Simulation summary

With GGA-PBEsol, we obtain for B<sub>4</sub>As<sub>3</sub>P in P-43m a bulk modulus B of 149 GPa.
Calculations on a (110) slab of MnFe<sub>3</sub> in P4/mmm (thickness t = 5.9 Å) with GGA-PBEsol (remark: doubtful) yield an electronic density of states near the Fermi level (within about 0.2 eV) of 0.959 states/eV per atom, an electron spin polarization in an energy window around E<sub>F</sub> of -25.62 % and a maximum local spin moment of 2.678 Bohr magnetons.
With HSE06, we obtain for a (110) slab of CoNi<sub>2</sub>Cu<sub>2</sub>Al<sub>5</sub> in P4mm (thickness t = 4.1 Å) (remark: doubtful) a WF of 4.7 eV.
Calculations on a (100) slab of Ru<sub>3</sub>RhAl<sub>4</sub> in I4/mmm (thickness t = 10.5 Å) with MS-B86bl (remark: doubtful) yield an electronic density of states near the Fermi level (within about 0.2 eV) of 0.672 states/eV per atom.
With r²SCAN, we obtain for Ba<sub>6</sub>Cu<sub>3</sub>Al<sub>2</sub>Ga<sub>19</sub> in P2 (well-separated dopants) a pairwise interaction energy ΔE<sub>int</sub> (positive = repulsive) of 0.133 eV.
With PET-OMAD-S (machine-learned potential), we obtain for a neutral W antisite on the Rh site in WIr<sub>2</sub>Rh in Amm2 (32-atom supercell, referenced to the pure elements) a formation energy E<sub>f</sub> of 0.5 eV.
With r²SCAN, we obtain for a neutral Y vacancy in Y<sub>2</sub>CoZn in Fm-3m (32-atom supercell, referenced to the pure elements) (remark: doubtful: the cells may be in different spin or electronic states, so their differences needn't come from the stated change) a formation energy E<sub>f</sub> of 2.9 eV.
With SOGGA, we obtain for MnB in Cmcm (remark: doubtful: it includes the strain energy of another functional's geometry) a heat of formation of -0.6 eV/atom. In the lab, MnB (orthorhombic, Pnma) shows a formation enthalpy of -75.3 kJ/mol (298.15 K).
Calculations on a neutral native Cu interstitial in Ag<sub>2</sub>CuAl<sub>2</sub> in R-3m (35 atoms/cell) with r²SCAN (remark: doubtful: the cells may differ in a second way, such as a distortion that only some of them made, so their differences needn't come from the stated change) yield an electronic density of states near the Fermi level (within about 0.4 eV) of 0.260 states/eV per atom.
With HSE06, we obtain for a (101) film of YNi2Cu4 (about 8 Å thick (on the ordered crystal's own axes), with Ag for the outermost Cu) (remark: doubtful) a WF of 4.4 eV.
Calculations on the (001) surface of IrAsTe in P213 (9.2 Å film) with r²SCAN yield an E<sub>vac</sub> − E<sub>CBM</sub> of 4.7 eV.
Calculations on a (110) slab of Co<sub>5</sub>Pt<sub>4</sub>Ni<sub>4</sub> in I4/m (thickness t = 13.0 Å) with r²SCAN yield an electronic density of states near the Fermi level (within about 0.2 eV) of 0.912 states/eV per atom, an electron spin polarization in an energy window around E<sub>F</sub> of -70.13 % and a maximum local spin moment of 2.131 Bohr magnetons.